Q: What does r2SCAN meta-GGA give for InO4V-III (under biaxial strain of +3% in the (001) plane, other dimensions fixed)?
A: The harmonic average of the effective mass of holes over crystal directions is 2.082 m_e, the strain energy per atom is 17.02 meV/atom and the average in-plane normal stress (+ tensile, − compressive) is 6.428 GPa.

Q: What does HLE17 give for Cs2CuF6Rh [Fm-3m] (remark: doubtful)?
A: The harmonic average of the effective mass of holes over crystal directions is 2.540 m_e.

Task: estimate the SCAN result for Cl6In2KY [R3] ([1-100], [0001] shear strain component = +3%) (remark: doubtful).
Answer: harmonic average of the effective mass of holes over crystal directions 4.059 m_e

Q: What does MS1 give for Hg2Mg2SSe3 [P3m1]?
A: The harmonic average of the effective mass of holes over crystal directions is 0.170 m_e.

Q: What does rev-vdW-DF2 give for Ga5Al3TeSe7 [P3m1] (at 1.5 GPa)?
A: The harmonic average of the effective mass of holes over crystal directions is 0.270 m_e.

Q: What does MS-PBEl give for Cl4H2Si2 [P21/c] (under uniaxial strain of +1% in the [001] direction) (remark: doubtful)?
A: The harmonic average of the effective mass of holes over crystal directions is 7.337 m_e.

Q: What does rev-vdW-DF2 give for F3I [P-1] (remark: doubtful: it relaxed to a cell whose proportions differ from the given one's by over 8%)?
A: The harmonic average of the effective mass of holes over crystal directions is 1.495 m_e.

Task: estimate the DFT-LDA result for AgYF4 [P4/mmm] (remark: doubtful).
Answer: harmonic average of the effective mass of holes over crystal directions 6.046 m_e

Task: estimate the r2SCAN meta-GGA result for LaLiO6Ti2 [R3] (remark: doubtful).
Answer: harmonic average of the effective mass of holes over crystal directions 3.018 m_e

Task: estimate the rVV10 result for C9H9ClN2O2 [P-1] (+1.6% biaxial strain in the (001) plane).
Answer: harmonic average of the effective mass of holes over crystal directions 2.787 m_e, strain energy per atom 0.269 meV/atom and average in-plane normal stress (+ tensile, − compressive) 0.288 GPa

Q: What does r2SCAN meta-GGA give for As2Be [C2/c] (under biaxial strain of +1.6% in the (001) plane, other dimensions fixed)?
A: The harmonic average of the effective mass of holes over crystal directions is 0.190 m_e, the strain energy per atom is 5.254 meV/atom and the average in-plane normal stress (+ tensile, − compressive) is 2.732 GPa.

Task: estimate the rev-vdW-DF2 result for AsAt3 [R-3].
Answer: harmonic average of the effective mass of holes over crystal directions 0.745 m_e, arithmetic mean of the Voigt and Reuss shear moduli 8.95 GPa, E_Hill 22.48 GPa, C11 34.05 GPa and C12 9.01 GPa

Task: estimate the GLLB-SC result for HgSSe2Te3Zn5 [Pm].
Answer: harmonic average of the effective mass of holes over crystal directions 0.220 m_e

Task: estimate the MS0 result for GeMgO6Sc2 [R3] (remark: doubtful).
Answer: harmonic average of the effective mass of holes over crystal directions 2.479 m_e

Task: estimate the HLE16 result for Al2AsB2N3 [Imm2].
Answer: harmonic average of the effective mass of holes over crystal directions 0.754 m_e

Q: What does r2SCAN+rVV10 give for C18H14O2Se2 [P-1] (constrained to the C18H14O2S2 lattice)?
A: The harmonic average of the effective mass of holes over crystal directions is 1.339 m_e.